## TlSrBr2Cl [Cmcm]
HSE results
computed energy gap: 4.57 eV

## Cs4CaBr6 [R-3c]
HSE results
computed energy gap: 5.55 eV

## Ba7Ti2Nb4O21 [R-3m]
HSE results
computed energy gap: 4.03 eV

## C10H10O4S2 [P-1]
HSE results
computed energy gap: 3.83 eV